DFT results

At the ωB97M-V/SMD//B3LYP-D4 level, aqueous-phase acidic hydrolysis of the silicon–nitrogen bond by H3O⁺ in silicon nitride modeled as the Si(NHSiH3)2F-NHSiH3 cluster (associative pathway, 3 additional explicit waters, etchant concentration 1 mol/L) (remark: this method missed its lab check) shows an electronic energy of the third transition state relative to the separated reactants (H transfer) of -53.1 kJ/mol and an electronic energy of the fourth intermediate relative to the separated reactants (adduct) of -74.8 kJ/mol.

According to ωB97M-V/SMD//B3LYP-D4, HF2⁻-mediated Ta–O bond scission in the Ta2O5 model cluster TaO(OH)2-OTaO(OH)2 in water (no further explicit waters, etchant at 1 mol/L, a path on which the metal first binds the new group) (remark: this method missed its lab check; no saddle was found, so a constrained structure stands in for it; includes the metal's uptake of water; the metal may hold too few waters; with so few waters the separated reactants lie too high, so the etchant seems too reactive; forms with a further bridge, which can be much lower, were left out) has an electronic energy of the third transition state relative to the separated reactants (Ta-O breaks) of -116.3 kJ/mol.